Relaxed structures from a DFT study of BAs (F-43m); under a constant hydrostatic pressure of 4 GPa, in shear on (111) along [11-2]

They can include metastable forms, forms that only their symmetry keeps from distorting, and reference structures, such as a clean host or a free molecule. Many lattices were held, and may come from another functional.

The crystal (BAs), relaxed in r2SCAN with the lattice free, under a hydrostatic pressure of 4 GPa:
{"group": "F-43m", "cell": {"a": 4.743}, "sites": [["As", "4d", 0.25, 0.25, 0.75], ["B", "4a", 0, 0, 0]]}

The crystal (BAs), relaxed in r2SCAN with its shear strain held at 1.4% and its other strains free, under a hydrostatic pressure of 4 GPa:
{"group": "Cm", "cell": {"a": 5.784, "b": 3.358, "c": 3.375, "beta": 125.51}, "sites": [["As", "2a", 0.2503, 0.5, 0.2505], ["B", "2a", 0.4998, 0.5, 0.9995]]}

The crystal (BAs), relaxed in r2SCAN with its shear strain held at 3.5% and its other strains free, under a hydrostatic pressure of 4 GPa:
{"group": "Cm", "cell": {"a": 5.748, "b": 3.364, "c": 3.407, "beta": 125.92}, "sites": [["As", "2a", 0.2506, 0.5, 0.251], ["B", "2a", 0.4994, 0.5, 0.999]]}

The crystal (BAs), relaxed in r2SCAN with its shear strain held at 7% and its other strains free, under a hydrostatic pressure of 4 GPa:
{"group": "Cm", "cell": {"a": 5.697, "b": 3.374, "c": 3.463, "beta": 126.71}, "sites": [["As", "2a", 0.2513, 0.5, 0.2519], ["B", "2a", 0.4987, 0.5, 0.9981]]}

The crystal (BAs), relaxed in r2SCAN with its shear strain held at 10.5% and its other strains free, under a hydrostatic pressure of 4 GPa:
{"group": "Cm", "cell": {"a": 5.655, "b": 3.385, "c": 3.52, "beta": 127.63}, "sites": [["As", "2a", 0.252, 0.5, 0.2527], ["B", "2a", 0.498, 0.5, 0.9973]]}

The crystal (BAs), relaxed in r2SCAN with its shear strain held at 14% and its other strains free, under a hydrostatic pressure of 4 GPa:
{"group": "Cm", "cell": {"a": 5.621, "b": 3.396, "c": 3.578, "beta": 128.63}, "sites": [["As", "2a", 0.2528, 0.5, 0.2534], ["B", "2a", 0.4972, 0.5, 0.9966]]}

The crystal (BAs), relaxed in r2SCAN with its shear strain held at 17.5% and its other strains free, under a hydrostatic pressure of 4 GPa:
{"group": "Cm", "cell": {"a": 5.591, "b": 3.406, "c": 3.636, "beta": 129.69}, "sites": [["As", "2a", 0.254, 0.5, 0.2547], ["B", "2a", 0.496, 0.5, 0.9953]]}

The crystal (BAs), relaxed in r2SCAN with its shear strain held at 21% and its other strains free, under a hydrostatic pressure of 4 GPa:
{"group": "Cm", "cell": {"a": 5.568, "b": 3.415, "c": 3.694, "beta": 130.81}, "sites": [["As", "2a", 0.2553, 0.5, 0.2559], ["B", "2a", 0.4947, 0.5, 0.9941]]}

The crystal (BAs), relaxed in r2SCAN with its shear strain held at 24.5% and its other strains free, under a hydrostatic pressure of 4 GPa:
{"group": "Cm", "cell": {"a": 5.55, "b": 3.425, "c": 3.753, "beta": 131.95}, "sites": [["As", "2a", 0.2566, 0.5, 0.2571], ["B", "2a", 0.4934, 0.5, 0.9929]]}

The crystal (BAs), relaxed in r2SCAN with its shear strain held at 28% and its other strains free, under a hydrostatic pressure of 4 GPa:
{"group": "Cm", "cell": {"a": 5.536, "b": 3.433, "c": 3.811, "beta": 133.12}, "sites": [["As", "2a", 0.2583, 0.5, 0.2587], ["B", "2a", 0.4917, 0.5, 0.9913]]}

The crystal (BAs), relaxed in r2SCAN with its shear strain held at 31.5% and its other strains free, under a hydrostatic pressure of 4 GPa:
{"group": "Cm", "cell": {"a": 5.527, "b": 3.442, "c": 3.87, "beta": 134.29}, "sites": [["As", "2a", 0.26, 0.5, 0.2603], ["B", "2a", 0.49, 0.5, 0.9897]]}

The crystal (BAs), relaxed in r2SCAN with its shear strain held at 35% and its other strains free, under a hydrostatic pressure of 4 GPa:
{"group": "Cm", "cell": {"a": 5.515, "b": 3.446, "c": 3.876, "beta": 134.54}, "sites": [["As", "2a", 0.4999, 0, 0.7378], ["B", "2a", 0.0001, 0, 0.0122]]}

The crystal (BAs), relaxed in r2SCAN with its shear strain held at 38.5% and its other strains free, under a hydrostatic pressure of 4 GPa:
{"group": "Cm", "cell": {"a": 5.493, "b": 3.448, "c": 3.798, "beta": 133.35}, "sites": [["As", "2a", 0.4995, 0, 0.7352], ["B", "2a", 0.0005, 0, 0.0148]]}

The crystal (BAs), relaxed in r2SCAN with its shear strain held at 42% and its other strains free, under a hydrostatic pressure of 4 GPa:
{"group": "Cm", "cell": {"a": 5.476, "b": 3.449, "c": 3.726, "beta": 132.16}, "sites": [["As", "2a", 0.4992, 0, 0.7322], ["B", "2a", 0.0008, 0, 0.0178]]}

The crystal (BAs), relaxed in r2SCAN with its shear strain held at 45.5% and its other strains free, under a hydrostatic pressure of 4 GPa:
{"group": "Cm", "cell": {"a": 5.464, "b": 3.447, "c": 3.656, "beta": 130.96}, "sites": [["As", "2a", 0.4988, 0, 0.7289], ["B", "2a", 0.0012, 0, 0.0211]]}

The crystal (BAs), relaxed in r2SCAN with its shear strain held at 52.5% and its other strains free, under a hydrostatic pressure of 4 GPa:
{"group": "Cm", "cell": {"a": 5.449, "b": 3.44, "c": 3.526, "beta": 128.49}, "sites": [["As", "2a", 0.4981, 0, 0.7217], ["B", "2a", 0.0019, 0, 0.0283]]}

The crystal (BAs), relaxed in r2SCAN with its shear strain held at 56% and its other strains free, under a hydrostatic pressure of 4 GPa:
{"group": "Cm", "cell": {"a": 5.447, "b": 3.43, "c": 3.466, "beta": 127.25}, "sites": [["As", "2a", 0.4985, 0, 0.718], ["B", "2a", 0.0015, 0, 0.032]]}

The crystal (BAs), relaxed in r2SCAN with its shear strain held at 49% and its other strains free, under a hydrostatic pressure of 4 GPa:
{"group": "Cm", "cell": {"a": 5.453, "b": 3.445, "c": 3.589, "beta": 129.72}, "sites": [["As", "2a", 0.4983, 0, 0.7253], ["B", "2a", 0.0017, 0, 0.0247]]}

The crystal (BAs), relaxed in PBEsol with the lattice free, under a hydrostatic pressure of 4 GPa:
{"group": "F-43m", "cell": {"a": 4.724}, "sites": [["As", "4c", 0.25, 0.25, 0.25], ["B", "4a", 0, 0, 0]]}

The crystal (BAs), relaxed in PBEsol with its shear strain held at 1.4% and its other strains free, under a hydrostatic pressure of 4 GPa:
{"group": "Cm", "cell": {"a": 5.76, "b": 3.345, "c": 3.361, "beta": 125.51}, "sites": [["As", "2a", 0.2502, 0.5, 0.2505], ["B", "2a", 0.4998, 0.5, 0.9995]]}

The crystal (BAs), relaxed in PBEsol with its shear strain held at 3.5% and its other strains free, under a hydrostatic pressure of 4 GPa:
{"group": "Cm", "cell": {"a": 5.725, "b": 3.351, "c": 3.393, "beta": 125.93}, "sites": [["As", "2a", 0.2507, 0.5, 0.2512], ["B", "2a", 0.4993, 0.5, 0.9988]]}

The crystal (BAs), relaxed in PBEsol with its shear strain held at 7% and its other strains free, under a hydrostatic pressure of 4 GPa:
{"group": "Cm", "cell": {"a": 5.673, "b": 3.362, "c": 3.448, "beta": 126.73}, "sites": [["As", "2a", 0.2514, 0.5, 0.2522], ["B", "2a", 0.4986, 0.5, 0.9978]]}

The crystal (BAs), relaxed in PBEsol with its shear strain held at 10.5% and its other strains free, under a hydrostatic pressure of 4 GPa:
{"group": "Cm", "cell": {"a": 5.631, "b": 3.374, "c": 3.504, "beta": 127.66}, "sites": [["As", "2a", 0.2522, 0.5, 0.253], ["B", "2a", 0.4978, 0.5, 0.997]]}

The crystal (BAs), relaxed in PBEsol with its shear strain held at 14% and its other strains free, under a hydrostatic pressure of 4 GPa:
{"group": "Cm", "cell": {"a": 5.593, "b": 3.384, "c": 3.56, "beta": 128.66}, "sites": [["As", "2a", 0.2533, 0.5, 0.2542], ["B", "2a", 0.4967, 0.5, 0.9958]]}

The crystal (BAs), relaxed in PBEsol with its shear strain held at 17.5% and its other strains free, under a hydrostatic pressure of 4 GPa:
{"group": "Cm", "cell": {"a": 5.562, "b": 3.395, "c": 3.617, "beta": 129.73}, "sites": [["As", "2a", 0.2545, 0.5, 0.2554], ["B", "2a", 0.4955, 0.5, 0.9946]]}

The crystal (BAs), relaxed in PBEsol with its shear strain held at 21% and its other strains free, under a hydrostatic pressure of 4 GPa:
{"group": "Cm", "cell": {"a": 5.538, "b": 3.405, "c": 3.673, "beta": 130.87}, "sites": [["As", "2a", 0.2559, 0.5, 0.2567], ["B", "2a", 0.4941, 0.5, 0.9933]]}

The crystal (BAs), relaxed in PBEsol with its shear strain held at 24.5% and its other strains free, under a hydrostatic pressure of 4 GPa:
{"group": "Cm", "cell": {"a": 5.515, "b": 3.415, "c": 3.729, "beta": 132.0}, "sites": [["As", "2a", 0.2576, 0.5, 0.2583], ["B", "2a", 0.4924, 0.5, 0.9917]]}

The crystal (BAs), relaxed in PBEsol with its shear strain held at 28% and its other strains free, under a hydrostatic pressure of 4 GPa:
{"group": "Cm", "cell": {"a": 5.498, "b": 3.423, "c": 3.785, "beta": 133.17}, "sites": [["As", "2a", 0.2593, 0.5, 0.2597], ["B", "2a", 0.4907, 0.5, 0.9903]]}

The crystal (BAs), relaxed in PBEsol with its shear strain held at 31.5% and its other strains free, under a hydrostatic pressure of 4 GPa:
{"group": "Cm", "cell": {"a": 5.484, "b": 3.431, "c": 3.842, "beta": 134.34}, "sites": [["As", "2a", 0.2613, 0.5, 0.2615], ["B", "2a", 0.4887, 0.5, 0.9885]]}

The crystal (BAs), relaxed in PBEsol with its shear strain held at 35% and its other strains free, under a hydrostatic pressure of 4 GPa:
{"group": "Cm", "cell": {"a": 5.467, "b": 3.437, "c": 3.839, "beta": 134.49}, "sites": [["As", "2a", 0.4998, 0, 0.7364], ["B", "2a", 0.0002, 0, 0.0136]]}

The crystal (BAs), relaxed in PBEsol with its shear strain held at 38.5% and its other strains free, under a hydrostatic pressure of 4 GPa:
{"group": "Cm", "cell": {"a": 5.442, "b": 3.439, "c": 3.759, "beta": 133.31}, "sites": [["As", "2a", 0.4995, 0, 0.7332], ["B", "2a", 0.0005, 0, 0.0168]]}

The crystal (BAs), relaxed in PBEsol with its shear strain held at 42% and its other strains free, under a hydrostatic pressure of 4 GPa:
{"group": "Cm", "cell": {"a": 5.42, "b": 3.44, "c": 3.68, "beta": 132.11}, "sites": [["As", "2a", 0.4991, 0, 0.7296], ["B", "2a", 0.0009, 0, 0.0204]]}

The crystal (BAs), relaxed in PBEsol with its shear strain held at 49% and its other strains free, under a hydrostatic pressure of 4 GPa:
{"group": "Cm", "cell": {"a": 5.387, "b": 3.443, "c": 3.534, "beta": 129.65}, "sites": [["As", "2a", 0.4977, 0, 0.7215], ["B", "2a", 0.0023, 0, 0.0285]]}

The crystal (BAs), relaxed in PBEsol with its shear strain held at 52.5% and its other strains free, under a hydrostatic pressure of 4 GPa:
{"group": "Cm", "cell": {"a": 5.375, "b": 3.439, "c": 3.464, "beta": 128.4}, "sites": [["As", "2a", 0.4971, 0, 0.7168], ["B", "2a", 0.0029, 0, 0.0332]]}

The crystal (BAs), relaxed in PBEsol with its shear strain held at 56% and its other strains free, under a hydrostatic pressure of 4 GPa:
{"group": "Cm", "cell": {"a": 5.369, "b": 3.431, "c": 3.398, "beta": 127.14}, "sites": [["As", "2a", 0.4967, 0, 0.7112], ["B", "2a", 0.0033, 0, 0.0388]]}

The crystal (BAs), relaxed in PBEsol with its shear strain held at 45.5% and its other strains free, under a hydrostatic pressure of 4 GPa:
{"group": "Cm", "cell": {"a": 5.401, "b": 3.443, "c": 3.605, "beta": 130.89}, "sites": [["As", "2a", 0.4984, 0, 0.7259], ["B", "2a", 0.0016, 0, 0.0241]]}

The crystal (BAs), relaxed in RPBE with the lattice free, under a hydrostatic pressure of 4 GPa:
{"group": "F-43m", "cell": {"a": 4.791}, "sites": [["As", "4c", 0.25, 0.25, 0.25], ["B", "4a", 0, 0, 0]]}

The crystal (BAs), relaxed in RPBE with its shear strain held at 1.4% and its other strains free, under a hydrostatic pressure of 4 GPa:
{"group": "Cm", "cell": {"a": 5.842, "b": 3.391, "c": 3.409, "beta": 125.51}, "sites": [["As", "2a", 0.2502, 0.5, 0.2504], ["B", "2a", 0.4998, 0.5, 0.9996]]}

The crystal (BAs), relaxed in RPBE with its shear strain held at 3.5% and its other strains free, under a hydrostatic pressure of 4 GPa:
{"group": "Cm", "cell": {"a": 5.806, "b": 3.398, "c": 3.441, "beta": 125.92}, "sites": [["As", "2a", 0.2506, 0.5, 0.251], ["B", "2a", 0.4994, 0.5, 0.999]]}

The crystal (BAs), relaxed in RPBE with its shear strain held at 7% and its other strains free, under a hydrostatic pressure of 4 GPa:
{"group": "Cm", "cell": {"a": 5.754, "b": 3.408, "c": 3.497, "beta": 126.71}, "sites": [["As", "2a", 0.2513, 0.5, 0.2519], ["B", "2a", 0.4987, 0.5, 0.9981]]}

The crystal (BAs), relaxed in RPBE with its shear strain held at 10.5% and its other strains free, under a hydrostatic pressure of 4 GPa:
{"group": "Cm", "cell": {"a": 5.711, "b": 3.42, "c": 3.555, "beta": 127.62}, "sites": [["As", "2a", 0.2519, 0.5, 0.2526], ["B", "2a", 0.4981, 0.5, 0.9974]]}

The crystal (BAs), relaxed in RPBE with its shear strain held at 14% and its other strains free, under a hydrostatic pressure of 4 GPa:
{"group": "Cm", "cell": {"a": 5.676, "b": 3.43, "c": 3.614, "beta": 128.63}, "sites": [["As", "2a", 0.2528, 0.5, 0.2534], ["B", "2a", 0.4972, 0.5, 0.9966]]}

The crystal (BAs), relaxed in RPBE with its shear strain held at 17.5% and its other strains free, under a hydrostatic pressure of 4 GPa:
{"group": "Cm", "cell": {"a": 5.646, "b": 3.44, "c": 3.671, "beta": 129.69}, "sites": [["As", "2a", 0.254, 0.5, 0.2547], ["B", "2a", 0.496, 0.5, 0.9953]]}

The crystal (BAs), relaxed in RPBE with its shear strain held at 21% and its other strains free, under a hydrostatic pressure of 4 GPa:
{"group": "Cm", "cell": {"a": 5.621, "b": 3.45, "c": 3.73, "beta": 130.81}, "sites": [["As", "2a", 0.2553, 0.5, 0.2559], ["B", "2a", 0.4947, 0.5, 0.9941]]}

The crystal (BAs), relaxed in RPBE with its shear strain held at 24.5% and its other strains free, under a hydrostatic pressure of 4 GPa:
{"group": "Cm", "cell": {"a": 5.602, "b": 3.46, "c": 3.788, "beta": 131.96}, "sites": [["As", "2a", 0.2567, 0.5, 0.2572], ["B", "2a", 0.4933, 0.5, 0.9928]]}

The crystal (BAs), relaxed in RPBE with its shear strain held at 28% and its other strains free, under a hydrostatic pressure of 4 GPa:
{"group": "Cm", "cell": {"a": 5.586, "b": 3.468, "c": 3.846, "beta": 133.13}, "sites": [["As", "2a", 0.2584, 0.5, 0.2588], ["B", "2a", 0.4916, 0.5, 0.9912]]}

The crystal (BAs), relaxed in RPBE with its shear strain held at 31.5% and its other strains free, under a hydrostatic pressure of 4 GPa:
{"group": "Cm", "cell": {"a": 5.573, "b": 3.477, "c": 3.903, "beta": 134.31}, "sites": [["As", "2a", 0.2603, 0.5, 0.2606], ["B", "2a", 0.4897, 0.5, 0.9894]]}

The crystal (BAs), relaxed in RPBE with its shear strain held at 35% and its other strains free, under a hydrostatic pressure of 4 GPa:
{"group": "Cm", "cell": {"a": 5.56, "b": 3.48, "c": 3.906, "beta": 134.52}, "sites": [["As", "2a", 0.4999, 0, 0.7375], ["B", "2a", 0.0001, 0, 0.0125]]}

The crystal (BAs), relaxed in RPBE with its shear strain held at 38.5% and its other strains free, under a hydrostatic pressure of 4 GPa:
{"group": "Cm", "cell": {"a": 5.537, "b": 3.481, "c": 3.828, "beta": 133.32}, "sites": [["As", "2a", 0.4993, 0, 0.7346], ["B", "2a", 0.0007, 0, 0.0154]]}

The crystal (BAs), relaxed in RPBE with its shear strain held at 45.5% and its other strains free, under a hydrostatic pressure of 4 GPa:
{"group": "Cm", "cell": {"a": 5.503, "b": 3.48, "c": 3.678, "beta": 130.94}, "sites": [["As", "2a", 0.4987, 0, 0.7278], ["B", "2a", 0.0013, 0, 0.0222]]}

The crystal (BAs), relaxed in RPBE with its shear strain held at 49% and its other strains free, under a hydrostatic pressure of 4 GPa:
{"group": "Cm", "cell": {"a": 5.492, "b": 3.478, "c": 3.609, "beta": 129.71}, "sites": [["As", "2a", 0.4984, 0, 0.7242], ["B", "2a", 0.0016, 0, 0.0258]]}

The crystal (BAs), relaxed in RPBE with its shear strain held at 52.5% and its other strains free, under a hydrostatic pressure of 4 GPa:
{"group": "Cm", "cell": {"a": 5.479, "b": 3.476, "c": 3.539, "beta": 128.45}, "sites": [["As", "2a", 0.4982, 0, 0.7204], ["B", "2a", 0.0018, 0, 0.0296]]}

The crystal (BAs), relaxed in RPBE with its shear strain held at 56% and its other strains free, under a hydrostatic pressure of 4 GPa:
{"group": "Cm", "cell": {"a": 5.475, "b": 3.469, "c": 3.477, "beta": 127.17}, "sites": [["As", "2a", 0.4977, 0, 0.7157], ["B", "2a", 0.0023, 0, 0.0343]]}

The crystal (BAs), relaxed in RPBE with its shear strain held at 42% and its other strains free, under a hydrostatic pressure of 4 GPa:
{"group": "Cm", "cell": {"a": 5.515, "b": 3.484, "c": 3.749, "beta": 132.13}, "sites": [["As", "2a", 0.4991, 0, 0.7314], ["B", "2a", 0.0009, 0, 0.0186]]}
